Relaxed structures from a DFT study of Al on Si's site next to S on Si's site in Si (Fd-3m)

They can include metastable forms and reference structures, such as a clean host or a free molecule. Learned potentials proposed many of the starting structures, and made any amorphous part.

A periodic cell (AlSSi214, charge +1), relaxed in HSE06:
216
Lattice="16.3327 0 0 0 0 16.3327 0 -16.3327 0" pbc="T T T"
Si 0.68 -15.651 0.678
Si 6.131 -15.651 0.686
Si 11.569 -15.651 0.678
Si 3.403 -12.929 0.682
Si 8.848 -12.929 0.679
Si 14.29 -12.93 0.678
Si 0.681 -10.204 0.684
Si 6.126 -10.208 0.68
Si 11.568 -10.209 0.679
Si 3.403 -7.486 0.679
Si 8.847 -7.487 0.68
Si 14.29 -7.493 0.686
Si 0.681 -4.766 0.68
Si 6.125 -4.765 0.679
Si 11.567 -4.764 0.682
Si 3.405 -2.042 0.68
Si 8.843 -2.042 0.684
Si 14.289 -2.041 0.677
Si 4.765 -14.289 2.041
Si 10.207 -14.29 2.039
Si 15.652 -14.29 2.038
Si 2.043 -11.573 2.046
Si 7.487 -11.569 2.041
Si 12.929 -11.569 2.038
Si 4.764 -8.849 2.04
Si 10.208 -8.848 2.041
Si 15.652 -8.843 2.045
Si 2.041 -6.126 2.039
Si 7.487 -6.125 2.04
Si 12.928 -6.127 2.041
Si 4.765 -3.403 2.039
Si 10.212 -3.404 2.046
Si 15.65 -3.404 2.035
Si 2.043 -0.678 2.035
Si 7.482 -0.68 2.045
Si 12.929 -0.681 2.038
Si 3.401 -15.653 3.399
Si 8.842 -15.651 3.396
Si 14.283 -15.644 3.395
Si 0.677 -12.937 3.409
Si 6.125 -12.929 3.402
Si 11.566 -12.928 3.399
Si 3.403 -10.209 3.402
Si 8.847 -10.208 3.402
Si 14.29 -10.203 3.396
Si 0.684 -7.483 3.405
Si 6.127 -7.489 3.4
Si 11.568 -7.486 3.402
Si 3.41 -4.772 3.394
Si 8.848 -4.765 3.402
Si 14.292 -4.763 3.399
Si 0.68 -2.041 3.39
Si 6.122 -2.046 3.405
Si 11.576 -2.038 3.409
Si 2.043 -3.404 4.741
Si 15.65 -0.679 4.744
Si 2.049 -14.302 4.774
Si 7.486 -14.289 4.762
Si 12.925 -14.286 4.761
Si 4.764 -11.57 4.764
Si 10.207 -11.568 4.763
Si 15.651 -11.557 4.752
Si 2.041 -8.85 4.763
Si 7.487 -8.849 4.763
Si 12.928 -8.848 4.762
Si 4.767 -6.128 4.76
Si 10.209 -6.125 4.764
Si 15.642 -6.126 4.763
Si 7.488 -3.403 4.762
Si 12.941 -3.41 4.774
Si 4.765 -0.67 4.763
Si 10.196 -0.68 4.752
Si 6.129 -15.653 6.126
Si 0.64 -15.649 6.131
Si 11.546 -15.648 6.103
Si 3.399 -12.928 6.128
Si 8.846 -12.929 6.124
Si 14.287 -12.907 6.103
Si 0.681 -10.209 6.122
Si 6.125 -10.209 6.124
Si 11.567 -10.207 6.124
Si 3.41 -7.494 6.117
Si 8.848 -7.486 6.124
Si 14.292 -7.49 6.126
Si 0.711 -4.778 6.111
Si 6.133 -4.772 6.117
Si 11.567 -4.761 6.128
Si 3.416 -2.072 6.111
Si 8.848 -2.042 6.122
Si 14.288 -2.001 6.131
Si 15.633 -3.444 7.445
Si 2.083 -0.661 7.445
Si 4.753 -14.302 7.478
Si 10.206 -14.288 7.485
Si 15.63 -14.256 7.473
Si 2.039 -11.568 7.488
Si 7.481 -11.573 7.485
Si 12.926 -11.568 7.485
Si 15.65 -8.853 7.484
Si 4.765 -8.85 7.486
Si 10.212 -8.843 7.485
Si 2.043 -6.147 7.484
Si 7.488 -6.126 7.486
Si 12.941 -6.114 7.478
Si 4.786 -3.404 7.484
Si 10.207 -3.4 7.488
Si 7.492 -0.678 7.484
Si 12.895 -0.659 7.473
Si 8.85 -15.651 8.848
Si 14.266 -15.628 8.781
Si 0.679 -12.928 8.848
Si 11.565 -12.927 8.849
Si 3.405 -10.209 8.846
Si 8.843 -10.204 8.846
Si 14.289 -10.211 8.848
Si 0.68 -7.499 8.848
Si 6.122 -7.483 8.843
Si 3.416 -4.778 8.817
Si 8.848 -4.766 8.846
S 0.748 -2.109 8.779
Si 6.138 -2.041 8.848
Si 11.567 -2.04 8.848
Si 3.396 -15.649 8.888
Si 6.118 -12.937 8.85
Si 11.576 -7.479 8.85
Si 14.288 -4.757 8.888
Si 2.054 -14.256 10.23
Si 7.489 -14.29 10.208
Si 12.932 -14.293 10.195
Si 4.775 -11.557 10.209
Si 10.204 -11.565 10.206
Si 15.65 -11.57 10.21
Si 2.043 -8.853 10.21
Si 12.929 -8.85 10.208
Si 7.482 -8.843 10.208
Si 4.765 -6.126 10.218
Si 10.196 -6.137 10.209
Si 15.65 -6.145 10.21
Si 2.083 -3.444 10.227
Si 7.492 -3.404 10.21
Si 12.895 -3.416 10.23
Si 4.783 -0.679 10.21
Si 10.209 -0.679 10.21
Al 15.634 -0.663 10.225
Si 11.579 -15.656 11.565
Si 0.746 -15.628 11.594
Si 6.132 -15.644 11.577
Si 3.424 -12.908 11.573
Si 8.85 -12.93 11.57
Si 14.295 -12.941 11.565
Si 0.68 -10.211 11.571
Si 6.131 -10.203 11.57
Si 11.568 -10.211 11.57
Si 3.401 -7.49 11.568
Si 8.842 -7.493 11.57
Si 14.283 -7.493 11.577
Si 0.64 -4.757 11.572
Si 6.129 -4.763 11.568
Si 11.546 -4.786 11.573
Si 14.266 -2.108 11.594
Si 3.396 -2.001 11.572
Si 8.85 -2.041 11.571
Si 4.767 -14.286 12.935
Si 10.214 -14.295 12.926
Si 15.665 -14.294 12.928
Si 2.042 -11.568 12.934
Si 7.489 -11.569 12.931
Si 12.934 -11.575 12.926
Si 10.207 -8.85 12.931
Si 15.652 -8.85 12.931
Si 4.765 -8.848 12.932
Si 2.049 -6.114 12.919
Si 7.486 -6.127 12.932
Si 12.925 -6.128 12.935
Si 4.753 -3.41 12.919
Si 10.206 -3.404 12.934
Si 7.489 -0.681 12.931
Si 12.932 -0.693 12.928
Si 15.63 -3.416 12.965
Si 2.054 -0.659 12.965
Si 8.85 -15.651 14.291
Si 14.295 -15.656 14.281
Si 3.424 -15.648 14.314
Si 0.678 -12.927 14.295
Si 6.129 -12.928 14.294
Si 11.571 -12.932 14.289
Si 3.403 -10.207 14.293
Si 8.848 -10.209 14.292
Si 14.29 -10.211 14.291
Si 0.677 -7.479 14.284
Si 6.125 -7.486 14.292
Si 11.566 -7.49 14.294
Si 3.399 -4.761 14.293
Si 8.846 -4.764 14.293
Si 14.287 -4.786 14.314
Si 0.679 -2.04 14.293
Si 6.118 -2.038 14.284
Si 11.565 -2.039 14.295
Si 12.934 -14.295 15.646
Si 2.043 -8.843 15.648
Si 7.481 -3.404 15.648
Si 2.042 -14.288 15.654
Si 7.489 -14.29 15.652
Si 4.764 -11.568 15.653
Si 10.209 -11.571 15.65
Si 15.654 -11.565 15.656
Si 12.929 -8.85 15.652
Si 7.487 -8.848 15.652
Si 4.764 -6.125 15.651
Si 10.207 -6.126 15.653
Si 15.651 -6.137 15.664
Si 2.039 -3.4 15.653
Si 12.926 -3.404 15.654
Si 4.775 -0.68 15.664
Si 10.204 -0.682 15.656
Si 15.65 -0.679 15.651

A periodic cell (AlSSi214, charge +1), relaxed in HSE06:
216
Lattice="16.3327 0 0 0 0 16.3327 0 -16.3327 0" pbc="T T T"
Si 11.579 -15.655 0.675
Si 0.746 -15.627 0.704
Si 6.132 -15.643 0.687
Si 3.424 -12.907 0.683
Si 8.85 -12.929 0.68
Si 14.295 -12.94 0.675
Si 0.68 -10.21 0.681
Si 6.131 -10.202 0.68
Si 11.568 -10.21 0.68
Si 3.401 -7.489 0.678
Si 8.842 -7.492 0.68
Si 14.283 -7.492 0.687
Si 0.64 -4.756 0.682
Si 6.128 -4.762 0.678
Si 11.546 -4.785 0.683
Si 14.266 -2.107 0.704
Si 3.396 -2 0.682
Si 8.85 -2.04 0.681
Si 4.767 -14.285 2.045
Si 10.214 -14.294 2.036
Si 15.665 -14.293 2.038
Si 2.042 -11.567 2.044
Si 7.489 -11.568 2.041
Si 12.934 -11.574 2.036
Si 4.765 -8.847 2.042
Si 10.207 -8.849 2.041
Si 15.652 -8.849 2.041
Si 2.049 -6.113 2.029
Si 7.486 -6.126 2.042
Si 12.925 -6.127 2.045
Si 4.753 -3.41 2.029
Si 10.206 -3.403 2.044
Si 7.489 -0.68 2.041
Si 12.932 -0.692 2.038
Si 15.63 -3.415 2.075
Si 2.054 -0.658 2.075
Si 8.85 -15.651 3.402
Si 14.295 -15.655 3.391
Si 3.424 -15.648 3.424
Si 0.678 -12.926 3.405
Si 6.129 -12.927 3.404
Si 11.571 -12.931 3.399
Si 3.403 -10.206 3.403
Si 8.848 -10.209 3.402
Si 14.29 -10.21 3.401
Si 0.677 -7.478 3.394
Si 6.125 -7.485 3.402
Si 11.566 -7.489 3.404
Si 3.399 -4.76 3.403
Si 8.846 -4.763 3.403
Si 14.287 -4.785 3.424
Si 0.679 -2.039 3.403
Si 6.118 -2.037 3.394
Si 11.565 -2.039 3.405
Si 2.042 -14.287 4.764
Si 7.489 -14.29 4.763
Si 12.934 -14.294 4.756
Si 4.764 -11.567 4.763
Si 10.209 -11.57 4.761
Si 15.654 -11.564 4.766
Si 2.043 -8.842 4.758
Si 7.487 -8.847 4.762
Si 12.929 -8.849 4.763
Si 4.764 -6.124 4.761
Si 10.207 -6.125 4.763
Si 15.651 -6.136 4.774
Si 2.039 -3.399 4.763
Si 7.481 -3.403 4.758
Si 12.926 -3.403 4.764
Si 4.775 -0.679 4.774
Si 10.204 -0.681 4.766
Si 15.65 -0.678 4.761
Si 6.132 -15.65 6.128
Si 11.569 -15.651 6.12
Si 0.68 -15.65 6.12
Si 3.403 -12.928 6.124
Si 8.848 -12.928 6.122
Si 14.29 -12.929 6.12
Si 0.681 -10.203 6.127
Si 6.126 -10.208 6.123
Si 11.568 -10.208 6.122
Si 3.403 -7.486 6.122
Si 8.847 -7.486 6.123
Si 14.29 -7.492 6.128
Si 0.681 -4.765 6.122
Si 6.125 -4.764 6.122
Si 11.567 -4.763 6.124
Si 3.405 -2.041 6.122
Si 8.843 -2.041 6.127
Si 14.289 -2.04 6.12
Si 4.765 -14.288 7.484
Si 10.208 -14.29 7.481
Si 15.652 -14.289 7.481
Si 2.043 -11.572 7.489
Si 7.487 -11.568 7.483
Si 12.929 -11.568 7.481
Si 4.764 -8.848 7.483
Si 10.208 -8.847 7.483
Si 15.652 -8.843 7.488
Si 2.042 -6.125 7.482
Si 7.487 -6.125 7.483
Si 12.928 -6.126 7.484
Si 4.765 -3.402 7.482
Si 10.211 -3.403 7.489
Si 15.65 -3.403 7.478
Si 2.043 -0.678 7.478
Si 7.482 -0.679 7.488
Si 12.929 -0.68 7.481
Si 3.401 -15.652 8.842
Si 8.842 -15.65 8.839
Si 14.283 -15.643 8.838
Si 6.125 -12.928 8.845
Si 11.566 -12.927 8.841
Si 3.403 -10.209 8.845
Si 8.847 -10.208 8.844
Si 14.29 -10.202 8.839
Si 0.684 -7.482 8.848
Si 6.127 -7.488 8.842
Si 11.568 -7.485 8.845
Si 3.41 -4.771 8.837
Si 8.848 -4.764 8.845
Si 14.291 -4.762 8.842
Si 0.68 -2.04 8.832
Si 6.122 -2.045 8.848
Si 0.677 -12.936 8.852
Si 11.576 -2.037 8.852
Si 2.049 -14.301 10.217
Si 7.486 -14.288 10.205
Si 12.925 -14.285 10.203
Si 4.764 -11.569 10.206
Si 10.207 -11.567 10.206
Si 15.651 -11.557 10.195
Si 2.041 -8.849 10.205
Si 7.487 -8.848 10.206
Si 12.928 -8.847 10.205
Si 4.767 -6.127 10.203
Si 10.209 -6.124 10.206
Si 15.642 -6.125 10.205
Si 2.043 -3.403 10.184
Si 7.488 -3.402 10.205
Si 12.941 -3.409 10.217
Si 4.764 -0.67 10.205
Si 10.196 -0.679 10.195
Si 15.65 -0.678 10.187
Si 11.546 -15.648 11.546
Si 14.287 -12.907 11.546
Si 6.128 -15.652 11.569
Si 0.64 -15.648 11.574
Si 3.399 -12.927 11.571
Si 8.846 -12.928 11.567
Si 0.681 -10.208 11.565
Si 6.125 -10.209 11.567
Si 11.567 -10.206 11.567
Si 3.41 -7.493 11.56
Si 8.848 -7.486 11.567
Si 14.291 -7.489 11.569
Si 0.711 -4.777 11.554
Si 6.133 -4.771 11.56
Si 11.567 -4.76 11.571
Si 3.416 -2.071 11.554
Si 8.848 -2.041 11.565
Si 14.288 -2 11.574
Si 4.753 -14.302 12.921
Si 10.206 -14.287 12.928
Si 15.63 -14.256 12.916
Si 2.039 -11.567 12.931
Si 7.481 -11.572 12.927
Si 12.926 -11.567 12.928
Si 15.65 -8.853 12.927
Si 4.765 -8.849 12.929
Si 10.212 -8.842 12.927
Si 2.043 -6.146 12.927
Si 7.488 -6.125 12.928
Si 12.941 -6.113 12.921
Si 4.786 -3.404 12.927
Si 10.207 -3.399 12.931
Si 15.633 -3.443 12.887
Si 2.083 -0.661 12.887
Si 7.492 -0.678 12.927
Si 12.895 -0.658 12.916
Si 14.266 -15.627 14.224
S 0.748 -2.108 14.222
Si 3.396 -15.648 14.33
Si 8.85 -15.65 14.29
Si 0.679 -12.927 14.291
Si 6.118 -12.936 14.293
Si 11.565 -12.926 14.292
Si 3.405 -10.208 14.289
Si 8.843 -10.203 14.289
Si 14.289 -10.21 14.29
Si 0.68 -7.498 14.29
Si 6.122 -7.482 14.286
Si 11.576 -7.478 14.293
Si 3.416 -4.777 14.26
Si 8.848 -4.765 14.289
Si 14.288 -4.756 14.33
Si 6.137 -2.04 14.29
Si 11.566 -2.04 14.291
Si 12.932 -14.292 15.638
Si 10.204 -11.564 15.649
Si 2.054 -14.255 15.672
Si 7.489 -14.289 15.65
Si 4.775 -11.557 15.652
Si 15.65 -11.569 15.653
Si 2.043 -8.853 15.653
Si 7.482 -8.842 15.651
Si 12.929 -8.849 15.65
Si 4.765 -6.125 15.661
Si 10.196 -6.136 15.652
Si 15.65 -6.144 15.652
Si 2.082 -3.443 15.67
Si 7.492 -3.403 15.653
Si 12.895 -3.415 15.672
Si 4.783 -0.678 15.652
Si 10.209 -0.678 15.653
Al 15.635 -0.662 15.669
